compound	space group	theory	volume [Å³/atom]
ordered Cd0.25Hg0.5Zn0.25S	Fmm2	DFT (PBEsol)	23.6